## V₄C₂SbS (space group #187)
r²SCAN results
spin-wave velocity vsw (maximum): 57 km/s

## MnAu₄Zn₅ intermetallic (space group #123)
r²SCAN with spin–orbit coupling results
orbital moment of Mn for c-axis magnetisation: 0.016 μB
manganese orbital moment m_orb for S ∥ a: -0.001 μB